3R-MoS2, nanosheet, 1 layer | DFT (LDA) (remark: doubtful) | hole mass (harmonic mean over directions) 2.956 m_e